Simulation summary

Within PET-OMAD-S (machine-learned potential), Sc3Ga3WO12 [R3] is found to have a min. optical phonon freq. at Γ (imag. as negative) of 79.92 cm-1.
Within PET-OMAD-S (machine-learned potential), Hf2Ge2SeS [P4mm] is found to have a polycrystalline shear modulus in the Voigt-Reuss-Hill approximation of 70.98 GPa, an aggregate Young's modulus Y (VRH) of 178.5 GPa, an elastic tensor component C11 of 199.9 GPa, an elastic tensor component C12 of 96.62 GPa, an elastic tensor component C13 of 74.14 GPa and an elastic tensor component C33 of 212.5 GPa.
GdScSb4 [Amm2] was studied in PET-OMat-S (machine-learned potential) (remark: without LO-TO splitting), where its top zone-centre optical mode equals 161 cm-1.
Within MACE-MPA-0 (machine-learned potential), SiMoN2 [R-3m] is found to have a bulk modulus B of 305 GPa.
cubic PbZrO3 was studied in GGA-PBEsol, where its length of lattice vector a equals 4.141 Å, its density ρ equals 8.103 g/cm3 and its mean NN distance equals 2.242 Å. When it is measured, a = 4.15 Å (cubic, 573 K) and the density is 7.9826 g/cm³ (cubic perovskite, 520 K, X-ray density from lattice constant).
Within SevenNet-l3i5 (machine-learned potential), HfTa2TiO8 [Cmmm] is found to have a heat of formation of -2.94 eV atom⁻¹.
3R-MoS2 [R3m] was studied in PBE+D3(BJ), where its heat of formation equals -1.02 eV atom⁻¹. Experimentally, MoS2 (P63/mmc) has a formation enthalpy of -64.96 kcal/mol.
Within revPBE, V3CrO8 [Cmmm] (remark: doubtful: it includes the strain energy of another functional's geometry) is found to have a heat of formation of -2.17 eV atom⁻¹.
Within GGA-PBE, ScInY2O6 [R3] is found to have a CBM effective mass of 0.49 m0.
Within GGA-PBEsol, HfNb2ZrSi4 [Pmmm] (under 10 GPa pressure) is found to have an electronic DOS in a window of about ±0.2 eV centered on the Fermi energy of 0.505 states/eV per atom.
AlB3N4 [C2/m] (under 4 GPa pressure) was studied in GFN1-xTB (tight binding), where its cell volume per atom equals 9.4 Å^3/atom.
ordered In0.5Ga0.5S [P6_3mc] was studied in PET-MAD-S 1.6+D3(BJ) (machine-learned potential), where its cell volume per atom equals 23.8 Å^3/atom.
Within GGA-PBEsol, ordered Sn1.5Si1.5P4 [P-6] (under 0.5 GPa pressure) is found to have a relative volume change of -0.902 %.
Within GGA-PBE, a 2D slab of HfTeSe2 (in the HfTeS2 lattice) (remark: doubtful) is found to have a work function of 4.42 eV.
Within GGA-PBE, BiTaO4 [I41/a] is found to have a harmonic mean of the directional hole effective masses of 1.425 m0.
Re2SSe2Te [P3m1] was studied in PBE+D3(BJ), where its heat of formation equals -0.10 eV atom⁻¹.